Within SevenNet-l3i5 (machine-learned potential), PbGe2Cl6 (C2/m) (remark: doubtful: it relaxed to a cell whose proportions differ from the given one's by over 8%) is found to have a volume of 40 Å³ per atom.
Within MACE-MPA-0 (machine-learned potential), KBa2O6Br (R-3) (remark: doubtful) is found to have a volume of 15 Å³ per atom.
SrV2MoO8 (C2/m) (biaxially strained by -2.25% in the (010) plane) was studied in PBEsol, where its volume equals 14 Å³ per atom.
Within BEEF-vdW, Y2CN2O2 (P6_3/mmc) is found to have a volume of 14 Å³ per atom.